DFT results

r2SCAN with HSE06 band edges predicts that a titanium interstitial (Ti_i) in alpha-aluminum trifluoride (remark: a lower state may be missing; an unsure finite-size correction; such peaks were too low in GaN) has a luminescence band maximum for radiative capture of an electron by the defect with charge +3 of 5.33 eV. r2SCAN meta-GGA predicts that gallium(III) nitride (P63mc, hexagonal) (wurtzite-type, compressed along [2-1-10] with transverse and shear stresses relaxed to zero) (remark: past the peak, where the crystal may have given way; past the first instability in r2SCAN) has a Ga-N bond length (most elongated or least shortened bond) under a compressive strain of 28% of 1.922 Å. RPBE//rev-vdW-DF2 gives the elementary step CHCHCHCCH* + O* → CHCCHCHC* + OH* on Ru(10-11) an activation energy Ea (reference: reactants adsorbed separately) of 1.26 eV. transition-state theory on HSE06-D3(BJ)//r2SCAN+rVV10 gives the reaction PH3(g) → PH2* + H* (dissociative adsorption; PH2 goes to the Si atom and H to the Ge atom) at the two atoms of one dimer (bare Si and bare Ge) on bare silicon (001) wafer surface, 2×1 reconstructed (cell cross-section 2.36 nm² parallel to the surface) (remark: r2SCAN+rVV10 missed its lab check on barriers) a log10 k (s⁻¹) for barrier crossing from the adsorbed state, 1000 °C of 8.9. r2SCAN meta-GGA predicts that the Ti-terminated rock-salt TiN(111) / C11b MoSi2(110) junction (bottom layer named first, 7:3 surface-cell coincidence, residual strain ≤ 0.6%, close-packed rows at 19° to those of the preceding crystal) (remark: an idealized interface) has an interlayer spacing (between the lower TiN and the upper MoSi2) of 2.32 Å, a smallest nearest-neighbour N–Si separation between the lower TiN and upper MoSi2 crystals of 3.41 Å, a smallest nearest-neighbour N–Mo separation between the lower TiN and upper MoSi2 crystals of 3.65 Å, a smallest nearest-neighbour Ti–Si separation between the lower TiN and upper MoSi2 crystals of 2.47 Å and a smallest nearest-neighbour Ti–Mo separation between the lower TiN and upper MoSi2 crystals of 2.64 Å. PBEsol on r2SCAN+rVV10 geometries predicts that an unsupported (100) nanosheet comprising 8 cationic layers of t-ZrO2 (P42/nmc) (indexing cell 3.6 Å × 3.6 Å × 5.2 Å, H2O uptake of 5 per 37 Å² per side) (remark: not checked against measurements; some molecules are loosely bound and turn easily; sensitive to the arrangement of H) has a magnitude of the vacuum-level step across the film of 0.01 eV. DFT (PBEsol) predicts that the 180° DW on (21-30) in wurtzite-type ZnO (IDB* with kinks 2.5 u.c. apart, migration step = shift of the existing kinks, -2% biaxial strain ⊥ c) (remark: not checked against measurements) has a domain wall formation energy (DWE) of 207.4 mJ/m², a domain-wall migration barrier per unit area of 113.1 mJ/m² and a ΔP across the domain wall of 188.1 μC cm⁻². r2SCAN+rVV10//rev-vdW-DF2 predicts that Ti(CH2)(CH3)* decomposition to Ti(CH3)* and CH2* over the Si-terminated (210) facet of TiSi (lattice parameters ordered b < c < a) (remark: this method puts whole depositions too far uphill) has a reaction energy with each species adsorbed separately of 0.36 eV.